1. otherwise pristine GaAs(001)-(2×4)β2, reaction PH3(g) + Cl* → PH2* + HCl(g) (exchange with a surface group; the molecule's H atom bonds to the surface group's Cl atom, and the rest of the molecule stays on the surface) at a surface Ga atom at the trench's edge, neighbouring As site occupied by H, cell area 2.55 nm²: ωB97M-V//r2SCAN+rVV10 (remark: not checked against measurements; a higher saddle may lie on the way; the barrier may be largely the molecule's release from another site) forward reaction barrier from the adsorbed state 2.37 eV, transition-state energy relative to the separated reactants 1.42 eV, reverse barrier from the adsorbed products 0.64 eV